[r2SCAN] amorphous InGaZnO4 of low density (4.75 g/cm³), H atom (neighbours Ga at 1.62 Å (which has 3 O), Zn at 1.90 Å (3 O); nearest O at 2.66 and 2.79 Å) at an O vacancy holding two H (charge 0; as two H on metals; the missing O was bonded to 1 In and 3 Zn; nearest metals Zn at 1.8 Å, In at 1.9 Å, Zn at 2.0 Å, Zn at 3.2 Å and Zn at 3.2 Å) (remark: such values missed their lab check, which had only other elements; a learned potential made the glass; includes a lasting rearrangement of the glass): C_Q(²H) = 0.078 MHz, EFG asymmetry parameter η = 0.06
[RPBE] cubic NbN (Fm3̄m, #225), compressed along the [110] axis, cell otherwise free to relax (remark: not checked against measurements; in r2SCAN the structure is unstable, or nearly so, even before it's strained; earlier instabilities weren't tested): compressive σ_ideal (Cauchy stress, first peak) = 15.3 GPa, engineering compressive strain at the ideal compressive strength = 6.5 %
[PBEsol] isolated Ir adatom at the B-type step (triangular microfacet) on Hf(0001) (remark: the adatom is metastable, as it's lower once it enters or rearranges the surface): E(step foot) − E(terrace) = -0.729 eV
[HSE06 on r²SCAN+rVV10 geometries] Zn₀.₆₇Mg₀.₃₃O with 4.17% of anion sites occupied by Se, in the layered hexagonal form held flat, fully relaxed, single Zn₃₂Mg₁₆O₄₆Se₂ SQS (remark: not checked against measurements): ΔE_VBM with respect to the wurtzite phase (aligned at anion sites) = 0.29 eV, lowest unoccupied level relative to that of the wurtzite phase, aligned at the anions = 0.09 eV
[r²SCAN on HSE06 geometries] zircon-type HfSiO₄, La atom occupying a Hf lattice site adjacent to a La atom occupying a Hf lattice site, charge -1, spin 1/2, about C2h symmetry, nucleus: O with 1 Si at 1.60 Å, 1 Hf at 2.09 Å and 1 La at 2.50 Å, 2.47 Å from the atom with the most spin, mean of 2 alike (remark: the sign means little, as η is near 1): ¹⁷O quadrupole coupling constant = 2.73 MHz
[RPBE on rescaled r²SCAN geometries (VASP)] cubic Ag (Fm3̄m, #225), Sc replacing Ag at the coherent twin interface with (111) twin plane, with respect to the same site in the bulk (remark: not checked against measurements): site energy at 0.0 Å from the fault center (hexagonal stacking) = 0.002 eV, site energy ΔE in a cubic (ABC) stacking environment, 2.4 Å from the central plane of the planar defect = -0.001 eV
[LAK with a full core hole on r²SCAN geometries] amorphous 3:1:1 indium-gallium-zinc oxide, O atom (of those within 4 Å) whose 1s level changes most at an O vacancy (charge 0) (remark: such values missed their lab check; a learned potential made the glass; some sites may ionize in a larger cell; some sites aren't minima in HSE06; some sites include a lasting rearrangement of the glass): 1σ spread in the O K-edge centroid shift across 31 sites = 0.21 eV, average shift in the center of gravity of the O K-edge absorption relative to the same atom without the defect (3 sites with 2 In and 1 Ga nearest neighbors) = 0.10 eV, mean O K-edge center-of-mass shift with respect to the defect-free structure at the same site, 3 sites bonded to 2 In, 1 Ga and 1 Zn = -0.13 eV, mean O K-edge center-of-mass shift with respect to the defect-free structure at the same site, 6 sites bonded to 3 In = -0.11 eV, average shift in the center of gravity of the O K-edge absorption relative to the same atom without the defect (4 sites with 3 In and 1 Ga nearest neighbors) = -0.25 eV, mean O K-edge center-of-mass shift with respect to the defect-free structure at the same site, 3 sites bonded to 1 In, 1 Ga and 2 Zn = -0.02 eV
[PBEsol] ZrO₂:La (Pca2₁, 6.25% cation-site substitution, 1.56% of O sites vacant for charge balance), uniform cation-plane-crossing switching path through Pbcm (oxygen crosses), (111) film, ε_biax = +2%, one quasirandom Zr₃₀La₂O₆₃ cell (remark: not checked against measurements): ferroelectric switching barrier = 135.9 meV per formula unit, energy offset of the reversed-polarization state from the starting state, without dopant migration = -0.9 meV per formula unit, ½ΔP on switching, c-axis component = 70.0 μC/cm2